PET-MAD-S 1.6 (machine-learned potential) predicts that tetragonal Zr$_{2}$RuGe$_{2}$(100) in P4/mbm (9.7 Å thick film) has an E$_{surf}$ of 2.09 J/m2. PET-OMat-S (machine-learned potential) predicts that tetragonal Hf$_{5}$Ru$_{4}$In(110) in P4/mmm (6.7 Å thick film) has an E$_{surf}$ of 1.83 J/m2.